Fm$\bar{3}$m HfO$_2$ (111) contacted by Pbcn W$_2$C (101)
functional: r2SCAN+rVV10 with HSE06 band edges
remark: this method failed a lab check: a barrier's change between two metals on one substrate
n-type barrier height: 1.74 eV
p-type barrier height: 3.69 eV

TiSi on Si(001), with segregated W
functional: r2SCAN with HSE06 band edges
remark: this method failed its lab check
n-type barrier height: 0.43 eV
p-type barrier height: 0.69 eV

a-Al$_{0.9}$Sm$_{0.1}$O$_{1.5}$/GaN
functional: r2SCAN with hybrid band edges
remark: a learned potential made the glass; this method failed a lab check: barrier for electrons; 4f levels left out
barrier height for electrons going from GaN to Al$_{0.9}$Sm$_{0.1}$O$_{1.5}$: 2.474 eV

TiRh$_3$ on a Ge (100) substrate
functional: r2SCAN with HSE06 band edges
remark: this method failed its lab check
n-type barrier height: 0.62 eV
p-type barrier height: 0.03 eV

AuIn2 on Ge(110)
functional: r2SCAN with HSE06 band edges
remark: this method failed its lab check
n-type barrier height: 0.66 eV
p-type barrier height: 0.00 eV

I-4 Ni3P(110) on P4/nmm BaHI(001)
functional: r2SCAN+rVV10 with HSE06 band edges
remark: this method failed a lab check: a barrier's change between two metals on one substrate
n-type barrier height: 1.60 eV
p-type barrier height: 1.89 eV

YRh$_2$ on a CdS (0001) substrate
functional: r2SCAN with HSE06 band edges
remark: this method failed its lab check
n-type barrier height: -0.79 eV
p-type barrier height: 2.95 eV

R$\bar{3}$m AgInO$_2$ (01$\bar{1}$2) contacted by R$\bar{3}$m PdCoO$_2$ (0001)
functional: r2SCAN+rVV10 with HSE06 band edges
remark: this method failed a lab check: a barrier's change between two metals on one substrate
n-type barrier height: 0.09 eV
p-type barrier height: 1.52 eV

Co(0001) on YOF(0001) (rhombohedral oxyfluoride structure)
functional: r2SCAN+rVV10 with HSE06 band edges
n-type barrier height: 3.08 eV

Ta5Si3 on Si(001), with segregated Pd
functional: r2SCAN with HSE06 band edges
remark: this method failed its lab check
n-type barrier height: 0.56 eV
p-type barrier height: 0.56 eV

P4$_1$2$_1$2 SiO$_2$ (001) contacted by P6$_3$/mmc MnAs (10$\bar{1}$1)
functional: r2SCAN+rVV10 with HSE06 band edges
remark: this method failed a lab check: a barrier's change between two metals on one substrate
n-type barrier height: 3.12 eV
p-type barrier height: 4.43 eV

YNi$_5$ on a 4H-SiC (000$\bar{1}$) substrate
functional: r2SCAN with HSE06 band edges
remark: this method failed its lab check
n-type barrier height: 1.14 eV
p-type barrier height: 1.99 eV

Mg (0001)–single-layer ZrSe$_3$ interface
functional: r2SCAN+rVV10 with HSE06 band edges
remark: the sheet didn't stay whole; this method failed a lab check: a barrier's change between two contacts, against spectra
n-type barrier height: 0.148 eV
p-type barrier height: 1.076 eV

ScSb on O-terminated diamond(001)
functional: r2SCAN with HSE06 band edges
remark: this method failed its lab check
n-type barrier height: 3.16 eV
p-type barrier height: 2.13 eV

R-3c LaCuO3(01-12) on I-42d SiO2(001)
functional: r2SCAN+rVV10 with HSE06 band edges
remark: this method failed a lab check: a barrier's change between two metals on one substrate
n-type barrier height: 3.99 eV
p-type barrier height: 3.84 eV

ZrN on a 4H-SiC (0001) substrate
functional: r2SCAN with HSE06 band edges
remark: this method failed its lab check
n-type barrier height: 1.77 eV
p-type barrier height: 1.37 eV

TaSn$_2$ on a Ge (100) substrate
functional: r2SCAN with HSE06 band edges
remark: this method failed its lab check
n-type barrier height: 0.70 eV
p-type barrier height: -0.05 eV

ScRh3 on Si(111)
functional: r2SCAN with HSE06 band edges
remark: this method failed its lab check
n-type barrier height: 0.52 eV
p-type barrier height: 0.60 eV

ZrVSi on a 6H-SiC (000$\bar{1}$) substrate
functional: r2SCAN with HSE06 band edges
remark: this method failed its lab check
n-type barrier height: 1.81 eV
p-type barrier height: 1.10 eV

monolayer WSe2 on Pt3Sn(111)
functional: r2SCAN+rVV10 with HSE06 band edges
remark: this method failed a lab check: a barrier's change between two contacts, against spectra
n-type barrier height: 0.973 eV
p-type barrier height: 0.777 eV

Ni$_2$B on an AlGaSb$_2$ (001) substrate
functional: r2SCAN with HSE06 band edges
remark: this method failed its lab check
n-type barrier height: 0.60 eV
p-type barrier height: 0.25 eV

AgZn on a ZnSe (110) substrate
functional: r2SCAN with HSE06 band edges
remark: this method failed its lab check
n-type barrier height: 0.99 eV
p-type barrier height: 1.30 eV

CeO$_2$ (110)/Pt (001) interface
functional: r2SCAN+rVV10 with HSE06 band edges
n-type barrier height: 1.07 eV

P63/mmc Be(0001) on P21/m V2O5(001)
functional: r2SCAN+rVV10 with HSE06 band edges
remark: this method failed a lab check: a barrier's change between two metals on one substrate
n-type barrier height: 0.29 eV
p-type barrier height: 2.54 eV

TiSi(101) film on Si(001) substrate, Hf on the Ti site at the interface, incorporated dose: 1.69x10^14 at/cm2
functional: r2SCAN meta-GGA
remark: an idealized interface; this method failed its lab check
electron SBH: 0.43 eV
Schottky barrier height for holes: 0.35 eV

amorphous Sr0.8Ga0.2O1.1 on 4H-SiC
functional: r2SCAN with hybrid band edges
remark: a learned potential made the glass; this method failed a lab check: barrier for electrons
barrier height for electrons going from 4H-SiC to Sr$_{0.8}$Ga$_{0.2}$O$_{1.1}$: -0.239 eV

P6/mmm ThNi2(0001) on F-43m BAs(111)B
functional: r2SCAN+rVV10 with HSE06 band edges
remark: this method failed a lab check: a barrier's change between two metals on one substrate
n-type barrier height: 1.51 eV
p-type barrier height: 0.24 eV

Nb$_3$Te on an α-Ga$_2$O$_3$ (11$\bar{2}$0) substrate
functional: r2SCAN with HSE06 band edges
remark: this method failed its lab check
n-type barrier height: 0.37 eV
p-type barrier height: 4.26 eV

P63/mmc Ti(10-10) on Aea2 Si2CN4(100)
functional: r2SCAN+rVV10 with HSE06 band edges
remark: this method failed a lab check: a barrier's change between two metals on one substrate
n-type barrier height: 2.79 eV
p-type barrier height: 2.98 eV

Zr on a ZnTe (110) substrate
functional: r2SCAN with HSE06 band edges
remark: this method failed a lab check: a barrier's change between two contacts on one III–V crystal; this method failed a lab check: a barrier's change between two nitrides or other such compounds on Si or Ge
n-type barrier height: 0.84 eV
p-type barrier height: 1.12 eV

C2/m BaBiO$_3$ (010) contacted by P6$_3$/mcm Y$_5$Ge$_3$ (10$\bar{1}$0)
functional: r2SCAN+rVV10 with HSE06 band edges
remark: this method failed a lab check: a barrier's change between two metals on one substrate
n-type barrier height: -0.54 eV
p-type barrier height: 1.13 eV

ZrSi$_2$ on an InGaAs$_2$ (001) substrate
functional: r2SCAN with HSE06 band edges
remark: this method failed a lab check: a barrier's change between two contacts on one III–V crystal; this method failed a lab check: a barrier's change between two nitrides or other such compounds on Si or Ge
n-type barrier height: 0.15 eV
p-type barrier height: 0.37 eV